Y4N2Te3(0 1 0) surface [C2/m], 6.1 Å slab / HSEsol / calculated band gap Eg: 1.2 eV
TaSe2 [R-3m] / LDA / calculated band gap Eg: 0.0 eV [experimental value: TaSe2 (phase not stated): band gap 0 eV (a metal, no gap)]